Crystal & Symmetry & Case & Theory & Result & measured \\
\hline
LiAl$_{3}$ & I4/mmm, #139 & - & DFT (PBE) & density ρ 2.227 g/cm^3; average distance from each atom to its closest neighbor 2.851 Å; unit-cell parameter a 4.032 Å; cell parameter along the c axis 8.063 Å; average distance from the Li site to its 12 nearest neighbors 2.851 Å & - \\
W$_{3}$ZrSi$_{5}$ & Cm, #8 & - & r2SCAN meta-GGA & density ρ 9.650 g/cm^3; average distance from each atom to its closest neighbor 2.566 Å; unit-cell parameter a 9.005 Å; unit-cell edge length b 3.313 Å; cell parameter along the c axis 9.384 Å; conventional-cell β 105.7 deg & - \\
Ga$_{2}$SbBr & P-6m2, #187 & - & rev-vdW-DF2 & density ρ 4.721 g/cm^3; average distance from each atom to its closest neighbor 2.683 Å; unit-cell parameter a 3.719 Å; average distance from the Sb site to its 3 nearest neighbors 2.753 Å & - \\
Ba$_{2}$PbHf$_{3}$O$_{9}$ & P4/mmm, #123 & - & DFT (PBE) & density ρ 8.803 g/cm^3; average distance from each atom to its closest neighbor 2.259 Å; unit-cell parameter a 4.180 Å; cell parameter along the c axis 12.54 Å; average distance from the Ba site to its 12 nearest neighbors 2.959 Å & - \\
InAl5N6 & Cm & - & r2SCAN meta-GGA & density ρ 4.133 g/cm^3; average distance from each atom to its closest neighbor 1.904 Å; unit-cell parameter a 11.63 Å; unit-cell edge length b 3.166 Å; cell parameter along the c axis 7.533 Å; conventional-cell β 104.8 deg & - \\
niobium monoarsenide & Fm-3m, #225 & - & DFT (PBE) & density ρ 7.597 g/cm^3; average distance from each atom to its closest neighbor 2.637 Å; unit-cell parameter a 5.274 Å; average distance from the As site to its 6 nearest neighbors 2.637 Å & NbAs (tetragonal, I41md): density = 7.93 g/cm³ \\
ullmannite nickel antimonide sulfide & - & +0.8% (001) biaxial strain & DFT (PBEsol) & density ρ 6.944 g/cm^3; average distance from each atom to its closest neighbor 2.396 Å; minimum first-shell distance around S 2.326 Å; distance from S to its farthest first-shell neighbor 2.560 Å; out-of-plane strain ε$_{⊥}$ for the (001) orientation -0.536 % & unstrained NiSbS (ullmannite, P213): density = 6.65 g/cm³ \\
Zn4ZrBi2As2 & P4/mmm & - & DFT (PBEsol) & density ρ 7.573 g/cm^3; average distance from each atom to its closest neighbor 2.670 Å; unit-cell parameter a 3.901 Å; cell parameter along the c axis 13.26 Å; average distance from the Bi site to its 4 nearest neighbors 2.744 Å & - \\